Simulation summary

HZO (HfZrO₄) (space group Pc), W–Ga defect pair (W_Hf–Ga_Hf), polar orthorhombic phase, Hf and Zr in alternate (001) planes, charge -1, spin 1, about C1 symmetry, nucleus: Zr with 7 O at 2.08 to 2.29 Å, 3.38 Å from the atom with the most spin by HSE06 (remark: not checked against measurements) => CQ(⁹¹Zr) 26.9 MHz, EFG asymmetry parameter η 0.43
simulation model 2 of a non-crystalline SiO₂ layer over non-crystalline InGaZnO₄, In atom (bonded to 5 O at 2.07 to 2.48 Å and 1 N at 2.12 Å; bonded to the added N; 0.3 Å into the amorphous InGaZnO4 from the interface) at an O vacancy with added N (charge +1; 1.6 Å into the amorphous SiO2 from the interface) in a stack by PBEsol ΔSCF on HSE06 geometries (remark: atoms' shifts narrowly missed their lab check; one small model of the interface) => In 3d binding energy shift relative to the average inside the defect-free amorphous InGaZnO₄ 0.42 eV, initial-state contribution to the In 3d core-level shift relative to the mean line position inside defect-free amorphous InGaZnO₄ 0.26 eV, final-state contribution to the In 3d core-level shift relative to the mean line inside defect-free amorphous InGaZnO₄ 0.16 eV